Simulation summary

- Ca1 Ga2 Zn2 (space group Fmmm, no. 69): PET-OMAD-S (machine-learned potential) highest zone-centre vibration of the computed cell 239.8 cm⁻¹
- Al1 B1 Ga1 In1 N4 (space group I4̄, no. 82): PBEsol highest zone-centre vibration of the computed cell 753.0 cm⁻¹
- As1 Ba1 O3 (space group Fm3̄m, no. 225): MACE-MPA-0+D3(BJ) (machine-learned potential) highest zone-centre vibration of the computed cell 520.6 cm⁻¹
- Cu2Ga4As2Se3S (space group C2): r²SCAN highest zone-centre vibration of the computed cell 317.7 cm⁻¹, energy of mixing from CuGa2AsSe2 and CuGa2AsS2 in the I-4m2 structure 0.371 meV/atom
- A15 Mo₃Pt (space group Pm3̄n, no. 223): PBEsol highest zone-centre vibration of the computed cell 273.0 cm⁻¹, Poisson's ratio (Hill average) 0.352, longitudinal speed of sound in a polycrystal 5.651 km/s, transverse speed of sound in a polycrystal 2.702 km/s, elastic Debye temperature 365.0 K
- Ba2MgAlBO6 (space group R3m): SevenNet-l3i5+D3(BJ) (machine-learned potential) highest zone-centre vibration of the computed cell 1094 cm⁻¹
- Mg1 O4 Y2 (space group Fd3̄m, no. 227): PBEsol highest zone-centre vibration of the computed cell 544.1 cm⁻¹
- ZrSi5N8 (space group F-43m): HSE06 highest zone-centre vibration of the computed cell 1094 cm⁻¹, energy of mixing from Si3N4 and Zr3N4 in the Fd-3m structure 194.7 meV/atom
- Al4Ga2SbAs5 (space group R3): HSE06 highest zone-centre vibration of the computed cell 362.2 cm⁻¹, energy of mixing from Al2GaSb3 and Al2GaAs3 in the R3 structure 18.46 meV/atom
- ZrSe2 (space group Cmc21): SevenNet-0+D3(BJ) (machine-learned potential) highest zone-centre vibration of the computed cell 246.3 cm⁻¹
- Cd1 Pb3 Se4 Sn2 Te2 (space group C2, no. 5): PET-OMat-S (machine-learned potential) highest zone-centre vibration of the computed cell 132.7 cm⁻¹
- Cl6 Cs2 Ti1 (space group Fm3̄m, no. 225): PBEsol highest zone-centre vibration of the computed cell 325.4 cm⁻¹
- Cs2 F2 H4 K3 Na1 (space group C2, no. 5): PBEsol highest zone-centre vibration of the computed cell 870.8 cm⁻¹
- Re2FeAl (space group Pmmm): SevenNet-0 (machine-learned potential) highest zone-centre vibration of the computed cell 423.7 cm⁻¹
- orthorhombic ZnSnN₂ (space group Pna2₁, no. 33): r²SCAN highest zone-centre vibration of the computed cell 666.9 cm⁻¹
- I1 Na1 O6 Sr2 (space group Fm3̄m, no. 225): LDA highest zone-centre vibration of the computed cell 778.1 cm⁻¹
- Ge1 Hg1 O3 (space group R3̄c, no. 167): WC highest zone-centre vibration of the computed cell 688.5 cm⁻¹
- As1 P1 Sr3 (space group P3m1, no. 156): optB88-vdW (remark: doubtful: it relaxed to a cell whose proportions differ from the given one's by over 8%) highest zone-centre vibration of the computed cell 231.9 cm⁻¹
- In4 O1 S1 Te4 (space group Imm2, no. 44): MACE-MPA-0+D3(BJ) (machine-learned potential) highest zone-centre vibration of the computed cell 593.6 cm⁻¹
- Ca1 Mg2 Te3 (space group C2/m, no. 12): PBEsol highest zone-centre vibration of the computed cell 264.3 cm⁻¹
- zinc-blende CdS: r²SCAN highest zone-centre vibration of the computed cell 286.4 cm⁻¹
- B2 Cr2 In1 (space group Cmmm, no. 65): SevenNet-l3i5 (machine-learned potential) highest zone-centre vibration of the computed cell 961.4 cm⁻¹
- Cl2 Hg1 Tl2 (space group I4/mmm, no. 139): PBEsol highest zone-centre vibration of the computed cell 183.6 cm⁻¹
- Rh2O3(II)-type Ga₂O₃: r²SCAN highest zone-centre vibration of the computed cell 736.6 cm⁻¹